Computed values

## monoclinic HfO₂, substitutional technetium impurity at the hafnium site, charge 0, spin 3/2, about C1 symmetry
HSE results
total spin population on the Hf atoms: 0.04 electrons
total spin population on the O atoms: 0.50 electrons
total spin population on the Tc atoms: 2.45 electrons